Simulation summary

Task: estimate the GGA-PBEsol result for the Sc-Co-Zn compound Sc₃CoZn₂ (No. 123).
Answer: wavenumber of the lowest-lying optical phonon at the Brillouin zone centre (negative if imaginary) 98.68 cm^-1

Task: estimate the LDA result for neutral antisite iridium on the gold sublattice in V-Ir-Au compound V₆IrAu (No. 200) (32-atom supercell).
Answer: electronic DOS in a window of about ±0.4 eV centered on the Fermi energy 1.044 states/eV per atom

Task: estimate the vdW-DF-C09 result for the (100) surface of Co3Al2B2 (Cmmm) (7.3 Å film) (remark: doubtful: it includes the strain energy of another functional's geometry).
Answer: E_surf 3.24 J/m^2

Q: What does HSE give for a (112̄0)-oriented surface of strontium yttrium sulfide (SrY₂S₃) (No. 164) (5.9 Å slab)?
A: The work function is 2.27 eV.

Q: What does r2SCAN+SOC give for a neutral cesium vacancy in Cs₂TcBr₄I₂ (No. 139) (36-atom supercell) (remark: doubtful: a missing or small moment may come from starting with too little spin, or none)?
A: The electronic DOS in a window of about ±0.4 eV centered on the Fermi energy is 0.820 states/eV per atom.

Task: estimate the GGA-PBEsol result for the Fe-Rh-Cu compound Fe₄Rh₅Cu (No. 123).
Answer: bulk modulus K 218 GPa

Q: What does HSE12s give for gallium-site zinc (2-fold site) in Fe-Ga compound FeGa₅ (No. 140) (substitution level 1/20)?
A: The electronic DOS in a window of about ±0.4 eV centered on the Fermi energy is 0.278 states/eV per atom, the spin polarization near E_F is -23.22 % and the highest spin moment of any atom is 3.090 Bohr magnetons.

Task: estimate the r²SCAN result for Ta substituting for Y (14-fold site) in Y6PtIn2 (P-62m) (1 in 18).
Answer: substitution energy E_sub 1.44 eV

Q: What does r2SCAN+rVV10 give for lanthanum iridium cobalt silicide (La₂Ir₃CoSi₄) (No. 115)?
A: The electronic DOS in a window of about ±0.4 eV centered on the Fermi energy is 0.450 states/eV per atom.

Q: What does GGA-PBEsol give for CsRbSb₂S₄ (No. 5)?
A: The volume per atom is 33.9 Å3/atom.

Task: estimate the HSE result for a neutral silicon vacancy (site 2 of 2) in GeSiO₄ (No. 47) (48-atom supercell).
Answer: calculated largest E_g near the Fermi energy 3.404 eV, calculated HOMO-LUMO gap 0.351 eV, M_tot per cell 4 Bohr magnetons and highest spin moment of any atom 0.668 Bohr magnetons

Task: estimate the CAM-B3LYP result for In4Al3P5Sb2 (Cm).
Answer: calculated largest E_g near the Fermi energy 3.622 eV and calculated HOMO-LUMO gap 3.622 eV